Simulation summary

When BiRu2O6 in P-31m ((0001) biaxial strain, ε = +3%) is calculated with OFR2, the total energy per atom referenced to zero strain is 15.43 meV/atom and the ⟨σ∥⟩ (tension positive) is 6.887 GPa.
When Mg3CdSe4 in I-42m is calculated with GGA-PBEsol, the bulk modulus B is 49 GPa.
We ran GGA-PBEsol on SnSc2ZnN4 in Pm and found that its V/N is 13.8 Å3/atom.
When CuO2 in P4_2/mnm is calculated with LDA (VWN), the mean density of states in a window of roughly ±0.2 eV centred on EF is 0.933 states/eV per atom.
We ran r²SCAN on PtNi in P2/m (uniaxial strain ∥ [001]: +3%, transverse dimensions constant) and found that its calculated band gap is 0.00 eV. Experiment gives unstrained Pt0.5Ni0.5 (alloy, disordered fcc, Fm-3m) a band gap of 0 eV (a metal, no gap).
When Y2C3N6 in C2/m is calculated with PET-MAD-S 1.6 (machine-learned potential), the lowest zone-center optical phonon frequency (negative if imaginary) is 104.8 cm⁻¹.
When Pd7Hf in Fm-3m (under 6 GPa) is calculated with OFR2, the mean density of states in a window of roughly ±0.2 eV centred on EF is 0.865 states/eV per atom.
When high-temperature BaSiO3 ((001) biaxial strain, ε = +1.2%) is calculated with SCAN0, the strong-absorption onset (α = 10 μm⁻¹) is 8.396 eV, the 589 nm reflectivity is 5.668 %, the index of refraction at 589 nm is 1.625, the imaginary part of the refractive index at 589 nm is 0.000, the index of refraction at 193 nm is 1.774 and the imaginary part of the refractive index at 193 nm is 0.000. Experimentally, unstrained BaSiO3 (P212121) has a refractive index of 1.67.